Within GGA-PBEsol, orthorhombic MgBaSe2 in Cmcm, No. 63 is found to have a calculated energy band gap of 1.80 eV.
Within optPBE-vdW, cubic CoRuW6 in Pm-3, No. 200 is found to have a calculated energy band gap of 0.00 eV.
cubic AlMn in Pm-3m, No. 221 was studied in rSCAN, where its calculated energy band gap equals 0.00 eV.
triclinic In2Ag2SeSTe2 in P1, No. 1 was studied in DD-r2SCANH, where its calculated energy band gap equals 1.22 eV.
Au4H4SeS3 in Cm (-0.8% biaxial strain in the (100) plane) was studied in HSE06+D3(BJ), where its calculated energy band gap equals 2.33 eV.
Within HSE, La4NiAl3 in Pmm2 (on the lattice of La4NiGa3) is found to have a calculated energy band gap of 0.00 eV.
monoclinic ZnHg2CdTe4 in Pm, No. 6 was studied in GGA-PBEsol, where its calculated energy band gap equals 0.00 eV.
tetragonal CdPb6Se7 in I4/mmm, No. 139 (-1% (110) biaxial strain) was studied in HSE, where its calculated energy band gap equals 0.87 eV.
Within HSE, orthorhombic Al5Nb3 in Pmmm, No. 47 is found to have a calculated energy band gap of 0.00 eV.
Within mTASK, monoclinic Zn2PbRb2S4 in C2/m, No. 12 is found to have a calculated energy band gap of 2.80 eV.
rhombohedral SnPt2La in R-3m, No. 166 (constrained to the LaPt2Ga lattice) was studied in r²SCAN, where its calculated energy band gap equals 0.00 eV.
TiWSi4 in F222 was studied in HSE12s, where its calculated energy band gap equals 0.00 eV.